PBE+D3(BJ) predicts that orthorhombic B4N3Sb (space group Pmm2) has a cell volume per atom of 13 Å^3/atom.